First-principles data

Q: What does RPBE on r2SCAN+rVV10 geometries give for one Co atom on free-standing monolayer 1T-PtS2 with two S vacancies, one in each face and as close as they can be (remark: not checked against measurements; the saddle is unconfirmed; the empty opening is metastable; assumes that the spin changes freely; leaving the opening costs more)?
A: The barrier to pass through the sheet from where it lands is 0.83 eV.

Q: What does r2SCAN+rVV10 on rescaled rev-vdW-DF2 geometries give for substitutional B at the Sc site 4.9 Å below the Al/Sc-terminated Al3Sc(111) surface (structural relaxation displaces boron from the site) (remark: the same calculation in rev-vdW-DF2 missed its lab check on pure metals)?
A: The substitution energy (B taken from gaseous BH3 minus 3/2 H2, Sc returned to solid Sc) is 3.12 eV.

Q: What does HSE06 on r2SCAN+rVV10 geometries give for layered hexagonal (held flat) GaN with Sc on 33.3% of the cation sites, with the dopants filling adjacent basal planes in turn (stress-free, Ga32Sc16N48 cell) (remark: not checked against measurements)?
A: The highest filled level relative to the wurtzite phase's (aligned at the anions) is 0.63 eV and the lowest empty level relative to the wurtzite phase's (aligned at the anions) is -0.20 eV.

Task: estimate the LAK on r2SCAN geometries result for an In atom (bonded to 4 O; 3.70 Å from the defect) at an O vacancy holding one H (charge +1; as H on metal; the missing O was bonded to 2 In and 1 Ga; nearest metals Ga at 1.9 Å, In at 2.1 Å, In at 2.7 Å, In at 3.5 Å and In at 3.6 Å) in InGaZnO4 in the amorphous phase (remark: such values missed their lab check, which had only other elements; a learned potential made the glass).
Answer: quadrupole coupling C_Q of ¹¹⁵In -138 MHz

Q: What does r2SCAN on r2SCAN+rVV10 geometries give for a C atom (in CO; bonded to O, and to 3 Ru of the surface) of reacted tricarbonyl(1,3-cyclohexadiene)ruthenium (split into C8H8O2Ru (on Ru) and CO (on Ru)) on bare (0001)-oriented ruthenium surface (surface concentration Γ = 0.99 nm⁻²) (remark: other products may be lower)?
A: The Bader charge of C (ground state) is 0.63 e, the Bader charge of C (with the core hole, counting its charge) is -0.05 e and the adsorbate's gain of Bader electrons with the core hole (which overstates the charge transfer) is 1.16.

Q: What does transition-state theory on ωB97M-V//r2SCAN+rVV10 give for the reaction Ru(tmm)(CO)3 → Ru(tmm)(CO)2* + CO (Ru(tmm)(CO)3 = tricarbonyl(trimethylenemethane)ruthenium) on amorphous SiO2 film surface with an areal OH density of 4.1/nm² (1.45 nm² slab cell, gas phase at 10 Pa) (remark: r2SCAN+rVV10 missed its lab check on sticking probabilities; one patch of a glass that a learned potential made; the adsorbed and transition states count from slightly different forms of the surface; the saddle may be that of another motion; the slab has a lower form; with estimated vibrations)?
A: The log10 of the rate constant of the reaction from the adsorbed state in s⁻¹ (250 °C) is -4.0.

Task: estimate the r2SCAN meta-GGA result for diffusion of interstitial palladium in polar orthorhombic HfO2 (No. 29) (path: the lowest for long-range travel along one line, charge 0) (remark: not checked against measurements).
Answer: lowest principal value of the saddle's elastic dipole less the ground state's orientation average (positive if it expands the crystal) -5.1 eV, middle principal value of the saddle's elastic dipole less the ground state's orientation average (positive if it expands the crystal) 5.3 eV and highest principal value of the saddle's elastic dipole less the ground state's orientation average (positive if it expands the crystal) 13.6 eV

Q: What does scalar-relativistic r2SCAN give for an isolated system of one neutral ruthenium atom and one neutral mercury atom (in the lowest electronic state located)?
A: The highest occupied orbital energy (1.5 Å apart) is -4.18 eV, the highest occupied orbital energy (1.6 Å apart) is -4.17 eV, the highest occupied orbital energy (1.8 Å apart) is -4.02 eV, the highest occupied orbital energy (2 Å apart) is -3.61 eV, the highest occupied orbital energy (2.2 Å apart) is -4.23 eV and the highest occupied orbital energy (2.4 Å apart) is -4.36 eV.